Simulation summary

compound & symmetry & case & functional & remark & work function Φ [eV] & expt. \\
\hline
Pt2Si (platinum silicide) & #139 & (100) facet, 9.9-Å-thick slab & GGA-PBEsol & - & 5.17 & Pt2Si (I4/mmm): work function 5.6 eV (approximate mid-value of reported values) \\
ThTl3 intermetallic & - & slab cut parallel to the (111) plane, about 11 Å thick, with lanthanum in place of the outermost thorium & GGA-PBEsol & doubtful & 3.64 & - \\
HfPdBi intermetallic & #107 & (110) facet, 9.6-Å-thick slab & r2SCAN+SOC & - & 3.97 & - \\
LiTlGe (lithium thallium germanide) & #186 & (10-10) facet, 7.8-Å-thick slab & GGA-PBE & - & 3.11 & - \\
MoPt2-type VNi2(001) surface & - & 7.5-Å-thick slab & DFT-LDA & - & 4.89 & - \\
ordered Hf0.5Zr0.5C(11-20) surface & #166 & 4.9-Å-thick slab & GGA-PBEsol & - & 3.61 & - \\
CrNb2CN2(010) surface & #44 & 8.6-Å-thick slab & DFT-LDA & - & 3.69 & - \\
CaMnCoP2 (calcium manganese cobalt phosphide) & #119 & (100) facet, 3.8-Å-thick slab & PW91 & doubtful & 4.02 & - \\